SOGGA predicts that a ruthenium-on-titanium substitution in ordered TiCl1.5I1.5 [Amm2, no. 38] (1-in-8 replacement) (remark: doubtful: the moment doesn't fit the electron count, so bands are partly filled on this k-mesh) has a total spin moment per cell of 2.499 μ_B and a maximum atom-resolved spin moment of 0.869 μ_B.
MS-PBEl gives GeRu2SiZr [I4mm, no. 107] a formation energy from the elements of -0.66 eV per atom.